Computed values

formula & system & theory & remark & (+4/0) charge transition level above the VBM of amorphous In$_2$O$_3$ [eV] \\
\hline
an O vacancy with added S near the interface of amorphous HfO2 on amorphous In2O3 & 2.4 Å into the amorphous In2O3 from interface 1 & HISS & one site in one model; the glass itself may hold the carrier; includes a wider rearrangement of the stack; its depth differs with its charge; the same calculation in HSE06 missed its lab check & 2.63 \\